{"compound": "orthorhombic Nb2LaSrO3N3", "space_group": "Pmc2_1, #26", "method": "DFT-HSE06", "theoretical band gap [eV]": 2.71}
{"compound": "cubic Ru2TiSc", "space_group": "Fm-3m, #225", "method": "DFT-PBEsol", "magnetic moment [μB/atom]": 0.00}
{"compound": "tetragonal V2ZnCu4O8", "space_group": "P-4, #81", "method": "r2SCAN+U", "formation energy [eV/atom]": -1.50}
{"compound": "Si2BO4N", "space_group": "P63/m", "method": "r2SCAN+rVV10", "magnetic moment [μB/atom]": 0.00}